First-principles data

CoMoO(PO4) (Pnnm)
functional: r²SCAN+U
spin polarisation of the current along its most favourable direction: 0.0 %
maximum altermagnetic spin splitting: 0.00 eV
average altermagnetic spin splitting: 0.000 eV
energy by which the lowest altermagnetic ordering is favored over its best non-AM competitor: -162.6 meV per magnetic atom